Simulation summary

1. SnTiO4 in I41md, tetragonal: DFT (LDA) mean electronic dielectric constant ε_∞ 5.877, direction-averaged n(0) 2.424, double refraction (n_e − n_o) 0.158
2. ScLu3C2F4 in Cm, monoclinic: r2SCAN+D3(BJ) (remark: doubtful) mean electronic dielectric constant ε_∞ 5.880, direction-averaged n(0) 2.425